Calculated properties

HISS predicts that V_O–H complex near the a-ZrO₂/a-Al₂O₃ interface (0.1 Å from interface 1 on the amorphous Al₂O₃ side) (remark: one site in one model; the defect moves or rebonds away from this site; includes a wider rearrangement of the stack; the same calculation in HSE06 missed its lab check) has a (+1/0) charge transition level above the VBM of amorphous ZrO₂ of 4.92 eV.
HISS gives O vacancy decorated with 2 H atoms near the amorphous ZrO₂/amorphous SiO₂ interface (1.2 Å from interface 1 on the amorphous ZrO₂ side) (remark: one site in one model; the passivant doesn't stay bonded at the defect; the defect moves or rebonds away from this site; a nearby site is lower; a lower state of another sort isn't counted; the same calculation in HSE06 missed its lab check) a (+4/+2) charge transition level above the VBM of amorphous ZrO₂ of 3.55 eV.